Computed values

formula & space group & system & method & remark & result \\
\hline
RhNi$_{4}$ & I4/mmm, #139 & (101) slab, film 10.0 angstroms in thickness & DFT (PBEsol) & - & workfunction 4.73 eV \\
Ag$_{2}$GeS$_{2}$Te & Imm2, #44 & (100) slab, film 6.2 angstroms in thickness & HISS & - & ionization potential 6.08 eV \\
ordered KAlSe$_{1.5}$S$_{0.5}$ & P1, #1 & - & hybrid DFT (HSE06) & - & average nearest-neighbor distance around Se (CN = 2) 2.393 angstrom \\
Y$_{2}$NiSi$_{2}$ & C2/m, #12 & (010) slab, film 8.3 angstroms in thickness & vdW-DF3-opt2 & - & density of states within about 0.2 eV of the Fermi energy 0.882 states/eV per atom \\
CoGe & Pnma & (100) surface, 5.4 Å film & DFT (PBEsol) & - & surface energy per unit area 2.47 J/m² \\
NiPt & I4$_{1}$/amd, #141 & (001) slab, film 7.6 angstroms in thickness & hybrid DFT (HSE06) & - & density of states within about 0.2 eV of the Fermi energy 0.341 states/eV per atom; spin polarization P close to the Fermi level -45.88 %; maximum site-projected spin moment 1.327 μ_B \\
MnRh2Ga & Fm-3m & (110) surface, 4.2 Å film & DFT (PBEsol) & doubtful & density of states within about 0.2 eV of the Fermi energy 1.040 states/eV per atom \\
MoFe$_{2}$Co$_{2}$ & P$\bar{1}$, #2 & - & DFT (PBEsol) & - & bulk modulus 235 GPa \\
Mg3NbCo8 & P3m1 & neutral Mg vacancy (next to 12 Co and 4 Mg), 36-atom cell & DFT (r2SCAN) & - & density of states within about 0.4 eV of the Fermi energy 0.828 states/eV per atom; spin polarization P close to the Fermi level -48.93 %; maximum site-projected spin moment 1.881 μ_B \\
Zn$_{2}$SiSe$_{4}$ & I$\bar{4}$2d, #122 & - & hybrid DFT (HSE06) & - & formation enthalpy -0.59 eV atom⁻¹ \\
ScPtIn2 & I4/mmm & (100) surface, 6.7 Å film & r2SCAN+SOC & doubtful & density of states within about 0.2 eV of the Fermi energy 0.670 states/eV per atom \\
Ti$_{4}$FeZn & P4/mmm, #123 & - & DFT (PBEsol) & - & density of states within about 0.2 eV of the Fermi energy 0.687 states/eV per atom \\
TaPt & P4/nmm & Pd substituting for Pt, 1 in 16 & HSE12s & - & density of states within about 0.4 eV of the Fermi energy 0.364 states/eV per atom \\
Mg$_{2}$Sc$_{2}$Pd & I4/mmm, #139 & - & SevenNet-l3i5 (machine-learned potential) & - & bulk modulus 49 GPa \\
Al$_{6}$C$_{3}$N$_{2}$ & R$\bar{3}$m, #166 & - & r2SCANh & - & theoretical max. energy gap near E$_{F}$ 0.502 eV; theoretical E$_{LUMO}$ − E$_{HOMO}$ 0.502 eV \\
Nb$_{5}$VCr$_{2}$ & C2, #5 & - & RPA@r2SCAN & doubtful: it includes the strain energy of another functional's geometry & formation enthalpy 0.07 eV atom⁻¹ \\